First-principles data

1. fluorite-type strontium dichloride (Fm-3m): r²SCAN+rVV10 net moment 0.00 μB per atom
2. SrSiF6 (R-3m): r²SCAN+rVV10 energy of formation -3.86 eV per atom